Simulation summary

crystal; space group; system; method; remark; hole mass (harmonic mean over directions) [m_e]
Ir2Sn2SeS; Pc; 2 + 2 superlattice; HSE06; doubtful; 0.350